Calculations on L12 Rh<sub>3</sub>Ta (-1.2% uniaxial strain along [110]) with HSE (remark: without LO-TO splitting) yield a highest-frequency Γ mode without LO–TO splitting of 254 1/cm.